When Fe3PbSi2 (P6/mmm, hexagonal) is calculated with r2SCAN with spin-orbit coupling in second variation, the orbital magnetic moment of the most magnetic atom (r2SCAN) is 0.074 μ_B.
When Tc3Co (P63/mmc) is calculated with r2SCAN with spin-orbit coupling in second variation, the orbital magnetic moment of the most magnetic atom (r2SCAN) is 0.062 μ_B.
We ran r2SCAN with spin-orbit coupling in second variation on xifengite (Fe5Si3) and found that its orbital magnetic moment of the most magnetic atom (r2SCAN) is 0.052 μ_B.
We ran r2SCAN with spin-orbit coupling in second variation on YMn2B6 (Immm, orthorhombic) and found that its orbital magnetic moment of the most magnetic atom (r2SCAN) is -0.005 μ_B.
We ran r2SCAN with spin-orbit coupling in second variation on V3Ru4Si (R-3m, rhombohedral) and found that its orbital magnetic moment of the most magnetic atom (r2SCAN) is 0.004 μ_B.
We ran r2SCAN with spin-orbit coupling in second variation on MnFeCo2 (P4/mmm, tetragonal) and found that its orbital magnetic moment of the most magnetic atom (r2SCAN) is 0.007 μ_B.
We ran r2SCAN with spin-orbit coupling in second variation on Fe3Al2B2 (Cmmm, orthorhombic) and found that its orbital magnetic moment of the most magnetic atom (r2SCAN) is 0.028 μ_B.
When MnFe3Al4 (P4/mmm, tetragonal) is calculated with r2SCAN with spin-orbit coupling in second variation, the orbital magnetic moment of the most magnetic atom (r2SCAN) is 0.006 μ_B.
When Mn2Pd3 (Cmmm, orthorhombic) is calculated with r2SCAN with spin-orbit coupling in second variation, the orbital magnetic moment of the most magnetic atom (r2SCAN) is 0.005 μ_B.
We ran r2SCAN with spin-orbit coupling in second variation on Ta4MoFe (P4/mmm) and found that its orbital magnetic moment of the most magnetic atom (r2SCAN) is 0.062 μ_B.
We ran r2SCAN with spin-orbit coupling in second variation on Fe6CoAl (P4/mmm, tetragonal) and found that its orbital magnetic moment of the most magnetic atom (r2SCAN) is 0.052 μ_B.
When C40 VSi2 (P6422, hexagonal) is calculated with r2SCAN with spin-orbit coupling in second variation, the orbital magnetic moment of the most magnetic atom (r2SCAN) is 0.001 μ_B.
When cohenite (Fe3C) is calculated with r2SCAN with spin-orbit coupling in second variation, the orbital magnetic moment of the most magnetic atom (r2SCAN) is 0.052 μ_B.
We ran r2SCAN with spin-orbit coupling in second variation on FeCo10B3 (Fm-3m, cubic) and found that its orbital magnetic moment of the most magnetic atom (r2SCAN) is 0.047 μ_B.
When Y2Mn2Co15 (R-3m) is calculated with r2SCAN with spin-orbit coupling in second variation, the orbital magnetic moment of the most magnetic atom (r2SCAN) is 0.014 μ_B.
When FeAl2B2 (P4/mbm, tetragonal) is calculated with r2SCAN with spin-orbit coupling in second variation, the orbital magnetic moment of the most magnetic atom (r2SCAN) is 0.009 μ_B.